Computed values

Compound; Symmetry; observed; Method; ΔH_f [eV/atom]
Bi2Te3; R-3m; formation enthalpy = -78.7 kJ/mol (hexagonal, 298 K); HSE06+D3; -0.26
Hg2P3Cl; C2/c; -; hybrid DFT (HSE06); -0.27
ThPtCd; P-62m; -; DFT (r2SCAN); -0.91
ZrCl4; Fdd2, #43; ZrCl4 (P2/c): formation enthalpy = -980.5 kJ/mol (single crystal, 298 K); r2SCAN+rVV10; -2.13